Simulation summary

| Formula | Space group | Functional | Result |
|---|---|---|---|
| tetragonal ThAuN | I4/mmm | DFT-r2SCAN | net magnetic moment 0.00 μB per atom |
| orthorhombic HfBO3F | Pmma | DFT-HSE06 | calculated least direct gap 6.20 eV; density 5.28 g/cm³; energy above competing phases 7 meV/atom |